{"formula": "NiAl(110) on Ca-terminated orthorhombic perovskite-type CaSnO3(010)", "xc": "r2SCAN+rVV10", "remark": "this method failed its lab check", "work of interfacial separation per unit area [J/m^2]": 1.24, "work of adhesion (lesser of the work of separation and twice the metal surface energy) [J/m^2]": 1.24, "equilibrium contact angle [°]": 112}
{"formula": "MgO2H2(0001) with a hexagonal La(0001) overlayer", "xc": "r2SCAN+rVV10", "remark": "this method failed a lab check: work of separation", "interface separation energy [J/m^2]": 0.55}